crystal; case; method; CQ(⁷⁵As) [MHz]; ηQ; spin density integrated over the atom's Voronoi cell [electrons]; integrated s spin density inside the atomic PAW sphere [electrons]; p-orbital spin population in the atom's PAW sphere [electrons]
GaAs; pair made of an As antisite on the Ga site and a B substitutional on Ga, charge +1, spin 1/2, about Cs symmetry, nucleus: As with 3 Ga at 2.46 to 2.47 Å and 1 As at 2.57 Å, 4.5 Å from the atom with the most spin; DFT-HSE06; 127; 0.05; 0.211; 0.011; 0.105